Computed values

Calculations on gaseous Co(C6H12N3OS)3 (C6H12N3OS has SMILES CN(C)C(=O)N=C([S-])N(C)C) (from the P21/c polymorph, 4 formula units per primitive cell) with r2SCAN on an unrelaxed geometry taken from a crystal yield an E(S = 1) − E(S = 0) of 100 kJ mol⁻¹ and an E(S = 2) − E(S = 0) of 157 kJ mol⁻¹.